First-principles data

r2SCAN gives the tetragonal Mg$_4$Sr (110) surface in I4/m, #87 (10.2 Å thick film) a mean density of states in a window of roughly ±0.2 eV centred on E$_F$ of 0.725 states/eV per atom.

r2SCAN predicts that the trigonal Hg$_2$SeTe$_3$Zn$_2$ (11$\bar{2}$0) surface in P3m1, #156 (8.7 Å thick film) has an avg. NN distance r$_{NN}$ of 2.614 Å, a z$_{max}$ − z$_{min}$ of the slab's atomic positions of 7.549 Å and a shortest nearest-neighbor distance of 2.572 Å.

r2SCAN-L predicts that the rhombohedral AsCuGeS (11$\bar{2}$0) surface in R3m, #160 (9.6 Å thick film) has an IP of 4.9 eV.

PBEsol gives a Cd-for-Sn substitution in tetragonal AuPdSn$_4$ in P4/mmm, #123 (12.5% Cd doping) a mean density of states in a window of roughly ±0.4 eV centred on E$_F$ of 0.394 states/eV per atom.